Calculated properties

When an O atom (in a molecule with no bond to the surface; bonded to C and Hf; one of 4 alike) of intact adsorbed Hf(OMe)4 on (101) surface of α-cristobalite SiO₂ bearing 2.4 trimethylsiloxy and 2.4 OH groups per square nanometer (at a coverage of 0.61/nm²) is calculated with PBEsol ΔSCF on r2SCAN+rVV10 geometries (remark: not checked against measurements; one of several forms of this termination), the O 1s CLS vs. the central O of C–O–Hf in gaseous Hf(OMe)4 is -0.49 eV.